Formula & Space group & System & Functional & Remark & Result \\
\hline
Si2N2O & - & N primary knock-on atom (PKA), sinoite structure, axes c < b < a, PKA bonded to 3 Si, 200-atom supercell, 0 K, recoil about 3° off [100] and 59° from the nearest bond direction, impact parameter 1.1 Å to the O atom 2.5 Å ahead, single trajectory at 18.8 eV PKA energy & r2SCAN molecular dynamics & - & E_pot(t = 26.95 fs) − E_pot(perfect crystal) 14.24 eV; E_pot(t = 38.87 fs) − E_pot(perfect crystal) 15.15 eV; E_pot(t = 59.47 fs) − E_pot(perfect crystal) 15.24 eV; E_pot(t = 89.31 fs) − E_pot(perfect crystal) 14.43 eV; E_pot(t = 131.42 fs) − E_pot(perfect crystal) 13.95 eV; E_pot(t = 194.57 fs) − E_pot(perfect crystal) 13.29 eV \\
AlSb & F-43m & recoiling Al atom, bonded to 4 Sb, 144-atom cell at 0 K, kicked along [-1 -0.72 0.65], 11° from pointing at a bonded neighbour, on a line that passes 0.5 Å from the Sb atom 2.6 Å ahead, one trajectory after a recoil of 18.8 eV & r2SCAN meta-GGA & not checked against measurements & max. PE over trajectory frames (perfect lattice taken as zero) 14.72 eV \\
BN & F-43m & recoiling N atom, bonded to 4 B, 184-atom cell at 0 K, kicked about 3° off [111], 68° from pointing at a bonded neighbour, on a line that passes 0.2 Å from the B atom 4.7 Å ahead, one trajectory after a recoil of 32.6 eV & RPBE on r2SCAN geometries & not checked against measurements & max. PE over trajectory frames (perfect lattice taken as zero) 24.83 eV \\